DFT results

r2SCAN predicts that Ta3Fe8Al in P3m1 has a magnetization M of 1.31 μB/atom.
r2SCAN+U+rVV10 gives Tl2Cu3NpF12 in R-3m a magnetization M of 0.11 μB/atom.
r2SCAN gives V4CrFe in P4/mmm a magnetization M of 0.03 μB/atom.
r2SCAN+rVV10 predicts that monoclinic barium vanadium sulfide (Ba2VS4) in P2_1/m has a magnetization M of 0.14 μB/atom.
r2SCAN gives tetragonal lanthanum nickel ruthenium silicide (La4Ni3RuSi4) in P-4m2 a magnetization M of 0.04 μB/atom.
r2SCAN predicts that monoclinic sodium uranium titanium nitride (Na3U2TiN6) in C2/m has a magnetization M of 0.00 μB/atom.
r2SCAN+U gives monoclinic CaMoO6Sb in C2/c a magnetization M of 0.00 μB/atom.
r2SCAN+rVV10 predicts that orthorhombic Cl5I3Pu3 in Amm2 has a magnetization M of 0.49 μB/atom.
r2SCAN+U predicts that Ca2CrMoO6 in P21/c has a magnetization M of 0.00 μB/atom.
r2SCAN+rVV10 predicts that monoclinic potassium rhenium bromide (KReBr6) in C2/c has a magnetization M of 0.25 μB/atom.
r2SCAN gives monoclinic Y3NiPd intermetallic in C2/m a magnetization M of 0.00 μB/atom.
r2SCAN gives monoclinic lithium magnesium plutonium selenide (Li2MgPuSe4) in P2/m a magnetization M of 0.00 μB/atom.
r2SCAN gives monoclinic YFeGa4 intermetallic in P2_1/m a magnetization M of 0.00 μB/atom.
r2SCAN+rVV10 gives Rb5Te2I2 in Cmce a magnetization M of 0.11 μB/atom.
r2SCAN+rVV10 gives monoclinic C13H8Cu2N3O4 in Cc a magnetization M of 0.00 μB/atom.
r2SCAN+rVV10 gives Ba6PtAs2N in P21/c a magnetization M of 0.10 μB/atom.